First-principles data

According to TM, tetragonal Co3Ga6Ni2Ru [No. 107] (remark: doubtful: it includes the strain energy of another functional's geometry) has a Co2NiGa3–Ru2NiGa3 mixing energy (P4/mmm endmembers as reference) of -3.006 meV per atom.